Q: What does GGA-PBEsol give for Ti5Ge2Si3 (space group P2/m) (at 4.5 GPa)?
A: The volume is 14.1 Å^3/atom.

Q: What does HSE give for Cd4Mg3S6Se (space group R3m)?
A: The volume is 24.8 Å^3/atom.

Q: What does GGA-PBEsol give for Mn4AuC2As (space group P-6m2)?
A: The volume is 11.2 Å^3/atom.

Task: estimate the GGA-PBEsol result for Ta4Os2NiPdSn4 (space group I-4) (+1.5% biaxial strain in the (001) plane).
Answer: volume 19.4 Å^3/atom